| compound | symmetry | system | method | result |
|---|---|---|---|---|
| trigonal SrGa$_2$H$_2$ | #164 | - | PBEsol | near-Fermi-level density of states (DOS, window half-width ≈ 0.2 eV) 0.048 states/eV per atom |
| hcp Cu | P63/mmc | +2.25% biaxial strain in the (10-10) plane, other dimensions held | PBEsol | near-Fermi-level density of states (DOS, window half-width ≈ 0.2 eV) 0.333 states/eV per atom; average electron speed at the Fermi level 9.625 10⁵ m/s; strain energy 11.43 meV per atom; avg. in-plane stress (+ = tension) 7.178 GPa |
| AgCuNiSn | F-43m | - | LDA | near-Fermi-level density of states (DOS, window half-width ≈ 0.2 eV) 0.418 states/eV per atom; average electron speed at the Fermi level 7.947 10⁵ m/s |
| CrB-type HfAl | Cmcm | at 20 GPa | WC | near-Fermi-level density of states (DOS, window half-width ≈ 0.2 eV) 0.540 states/eV per atom; average electron speed at the Fermi level 4.736 10⁵ m/s |